First-principles data

r2SCAN run on La2Rh3Ga (R-3m) finished: density = 9.53 g cm⁻³, decomposition energy ΔE_d (compound minus competing phases) = -21 meV atom⁻¹, cohesive energy E_c = 5.36 eV per atom, electronic DOS g(E_F) = 0.37 per eV per atom
r2SCAN run on Mg2AlTaO6 (R3) finished: density = 5.83 g cm⁻³, cohesive energy E_c = 6.32 eV per atom
r2SCAN run on SrPd3 (Pm-3m) finished: density = 9.09 g cm⁻³, decomposition energy ΔE_d (compound minus competing phases) = 169 meV atom⁻¹, cohesive energy E_c = 3.89 eV per atom, electronic DOS g(E_F) = 0.66 per eV per atom
r2SCAN run on LiGdO2 (Pnma) finished: density = 6.30 g cm⁻³, decomposition energy ΔE_d (compound minus competing phases) = -1 meV atom⁻¹, cohesive energy E_c = 5.89 eV per atom